Computed values

Compound  Space group  Case  Theory  Result
PdNiGe  P4/nmm  neutral missing germanium atom, 24-atom supercell, elemental reference states  DFT-PBEsol  formation energy 2.75 eV
Ti4V4Mn4FeCo3  I4mm  -  SevenNet-0 (machine-learned potential)  formation energy -0.34 eV per atom